With ωB97M-V//ωB97X-D3(BJ), we obtain for the breakup of the free negative ion WOBr4⁻ into WBr4 and O⁻ fragments (remark: not checked against measurements; unsure, as CCSD(T) disagrees) a ΔE of dissociation at 0 K of 8.19 eV. Calculations on the gas-phase dissociation SnMe2Br⁻ → SnMeBr⁻ + CH3 with ωB97M-V//ωB97X-D3(BJ) (remark: not checked against measurements) yield a ΔE of dissociation at 0 K of 2.51 eV. With ωB97M-V//ωB97X-D3(BJ), we obtain for the gas-phase dissociation NbO(NH2)⁻ → Nb(NH2)⁻ + O (remark: not checked against measurements; a ground state's spin is unsure) a ΔE of dissociation at 0 K of 7.61 eV. Calculations on the dissociation of NH2⁻ into NH⁻ and H in the gas phase with ωB97M-V//ωB97X-D3(BJ) (remark: not checked against measurements) yield a ΔE of dissociation at 0 K of 4.32 eV. Calculations on the gas-phase dissociation OsO2F2⁻ → OsOF2 + O⁻ with ωB97M-V//ωB97X-D3(BJ) (remark: not checked against measurements) yield a ΔE of dissociation at 0 K of 6.00 eV. Calculations on the gas-phase dissociation SnMeBr2⁺ → SnMeBr + Br⁺ with ωB97M-V//ωB97X-D3(BJ) (remark: not checked against measurements) yield a ΔE of dissociation at 0 K of 6.06 eV. Calculations on the gas-phase dissociation RuMeCl3⁺ → RuMeCl2⁺ + Cl with ωB97M-V//ωB97X-D3(BJ) (remark: not checked against measurements; a ground state's spin is unsure) yield a ΔE of dissociation at 0 K of 2.49 eV. With ωB97M-V//ωB97X-D3(BJ), we obtain for cleavage of free ZrF2Cl⁺ into ZrF2 and Cl with the charge retained on the Cl fragment (remark: not checked against measurements; a ground state's spin is unsure) a ΔE of dissociation at 0 K of 10.48 eV. Calculations on the gas-phase dissociation SnMe3(NHMe)⁻ → SnMe2(NHMe)⁻ + CH3 with ωB97M-V//ωB97X-D3(BJ) (remark: not checked against measurements; the ion is at best metastable) yield a ΔE of dissociation at 0 K of 0.63 eV. Calculations on the gas-phase dissociation Ir(acac)(cod)⁻ → Ir(cod)⁻ + acac (acac: acetylacetonato, cod: 1,5-cyclooctadiene) with ωB97M-V//ωB97X-D3(BJ) (remark: not checked against measurements) yield a ΔE of dissociation at 0 K of 4.97 eV. Calculations on the gas-phase dissociation GeMe(NMe2)⁻ → GeMe⁻ + NMe2 with ωB97M-V//ωB97X-D3(BJ) (remark: not checked against measurements) yield a ΔE of dissociation at 0 K of 2.57 eV. Calculations on the unimolecular dissociation pathway GeF(OH)2⁻ → OH⁻ + GeF(OH) in vacuum with ωB97M-V//ωB97X-D3(BJ) (remark: not checked against measurements) yield a ΔE of dissociation at 0 K of 3.11 eV. Calculations on the gas-phase dissociation TaCl(OMe)⁻ → Ta(OMe)⁻ + Cl with ωB97M-V//ωB97X-D3(BJ) (remark: not checked against measurements; a ground state's spin is unsure) yield a ΔE of dissociation at 0 K of 5.97 eV. Calculations on the breakup of the free negative ion NiOI⁻ into NiO and I⁻ fragments with ωB97M-V//ωB97X-D3(BJ) (remark: not checked against measurements) yield a ΔE of dissociation at 0 K of 2.76 eV. Calculations on the dissociation of WCl5(SH)⁻ into WCl4(SH)⁻ and Cl in the gas phase with ωB97M-V//ωB97X-D3(BJ) (remark: not checked against measurements; far from the other functionals) yield a ΔE of dissociation at 0 K of 2.49 eV. Calculations on the reaction RhH(PF3)3⁺(g) → RhH(PF3)2(g) + PF3⁺(g) with ωB97M-V//ωB97X-D3(BJ) (remark: not checked against measurements) yield a ΔE of dissociation at 0 K of 4.74 eV.